{"formula": "gaseous Ta(OMe)", "case": "name: methoxotantalum", "xc": "binary-encounter-Bethe (BEB) theory on G0W0 levels//ωB97X-D3(BJ)", "remark": "not checked against measurements", "peak total electron-impact ionization cross section [Å²]": 12.3, "electron energy at the peak of the ionization cross section [eV]": 59}
{"formula": "gaseous Ir(C5Me5)", "case": "name: (pentamethylcyclopentadienyl)iridium", "xc": "binary-encounter-Bethe (BEB) theory on G0W0 levels//ωB97X-D3(BJ)", "remark": "not checked against measurements; a ground state's spin is unsure", "peak total electron-impact ionization cross section [Å²]": 36.8, "electron energy at the peak of the ionization cross section [eV]": 68}
{"formula": "gaseous GaF", "case": "name: gallium monofluoride", "xc": "binary-encounter-Bethe (BEB) theory on G0W0 levels//ωB97X-D3(BJ)", "remark": "this method missed its lab check", "peak total electron-impact ionization cross section [Å²]": 4.41}
{"formula": "gaseous MnCp(CO)2(NCMe)", "case": "name: (acetonitrile)dicarbonyl(cyclopentadienyl)manganese", "xc": "binary-encounter-Bethe (BEB) theory on G0W0 levels//ωB97X-D3(BJ)", "remark": "not checked against measurements", "peak total electron-impact ionization cross section [Å²]": 30.2, "electron energy at the peak of the ionization cross section [eV]": 81}
{"formula": "gaseous P(OEt)3", "case": "name: triethoxyphosphine", "xc": "binary-encounter-Bethe (BEB) theory on G0W0 levels//ωB97X-D3(BJ)", "remark": "this method missed its lab check", "peak total electron-impact ionization cross section [Å²]": 25.9}
{"formula": "gaseous GaMe2(OH2)", "case": "name: aquadimethylgallium", "xc": "binary-encounter-Bethe (BEB) theory on Hartree-Fock orbitals with an ωB97M-V threshold", "remark": "this method missed its lab check", "peak total electron-impact ionization cross section [Å²]": 12.0}
{"formula": "gaseous CF2I", "case": "name: difluoroiodomethyl radical", "xc": "binary-encounter-Bethe (BEB) theory on G0W0 levels//ωB97X-D3(BJ)", "remark": "this method missed its lab check", "peak total electron-impact ionization cross section [Å²]": 8.75}
{"formula": "gaseous AlMe(OtBu)", "case": "name: (tert-butoxo)(methyl)aluminium", "xc": "binary-encounter-Bethe (BEB) theory on G0W0 levels//ωB97X-D3(BJ)", "remark": "this method missed its lab check", "peak total electron-impact ionization cross section [Å²]": 20.1}
{"formula": "gaseous HfCp(OMe)3", "case": "name: (cyclopentadienyl)trimethoxohafnium", "xc": "binary-encounter-Bethe (BEB) theory on G0W0 levels//ωB97X-D3(BJ)", "remark": "not checked against measurements", "peak total electron-impact ionization cross section [Å²]": 31.3, "electron energy at the peak of the ionization cross section [eV]": 77}
{"formula": "gaseous BF3(OH2)", "case": "name: aquatrifluoroboron", "xc": "binary-encounter-Bethe (BEB) theory on Hartree-Fock orbitals with an ωB97M-V threshold", "remark": "this method missed its lab check; its ionization threshold is unsure", "peak total electron-impact ionization cross section [Å²]": 6.38}
{"formula": "gaseous BH(OH2)", "case": "name: aquahydridoboron", "xc": "binary-encounter-Bethe (BEB) theory on Hartree-Fock orbitals with an ωB97M-V threshold", "remark": "this method missed its lab check; a structure keeps a stray imaginary mode", "peak total electron-impact ionization cross section [Å²]": 5.76}
{"formula": "gaseous Pt(PF3)3", "case": "name: tris(trifluorophosphine)platinum", "xc": "binary-encounter-Bethe (BEB) theory on G0W0 levels//ωB97X-D3(BJ)", "remark": "not checked against measurements", "peak total electron-impact ionization cross section [Å²]": 24.0, "electron energy at the peak of the ionization cross section [eV]": 100}
{"formula": "gaseous AsH(OH)", "case": "name: hydrido(hydroxo)arsenic", "xc": "binary-encounter-Bethe (BEB) theory on Hartree-Fock orbitals with an ωB97M-V threshold", "remark": "this method missed its lab check", "peak total electron-impact ionization cross section [Å²]": 5.94}
{"formula": "gaseous Cr(CO)6", "case": "name: hexacarbonylchromium", "xc": "binary-encounter-Bethe (BEB) theory on G0W0 levels//ωB97X-D3(BJ)", "remark": "not checked against measurements", "peak total electron-impact ionization cross section [Å²]": 21.8, "electron energy at the peak of the ionization cross section [eV]": 95}
{"formula": "gaseous WCl5(C2H4)", "case": "name: pentachloro(ethylene)tungsten", "xc": "binary-encounter-Bethe (BEB) theory on G0W0 levels//ωB97X-D3(BJ)", "remark": "not checked against measurements", "peak total electron-impact ionization cross section [Å²]": 28.0, "electron energy at the peak of the ionization cross section [eV]": 68}
{"formula": "gaseous Zr(OMe)4(NCMe)", "case": "name: (acetonitrile)tetramethoxozirconium", "xc": "binary-encounter-Bethe (BEB) theory on Hartree-Fock orbitals with an ωB97M-V threshold", "remark": "not checked against measurements", "peak total electron-impact ionization cross section [Å²]": 27.9, "electron energy at the peak of the ionization cross section [eV]": 84}